Formula & Space group & Theory & Remark & Formation energy [eV per atom] & observed \\
\hline
Ta5W2 & #166 & HSE06 & - & -0.1 & - \\
Ru2GeAl & #123 & r2SCAN & - & -0.5 & - \\
rock-salt GeSe & #225 & LDA & - & -0.2 & GeSe (Pnma): formation enthalpy = -50.3 kJ/mol (298.15 K, fluorine combustion calorimetry) \\
Sn6SiGe5 & Cm & PBEsol & doubtful: it relaxed to a cell whose proportions differ from the given one's by over 8% & 0.0 & - \\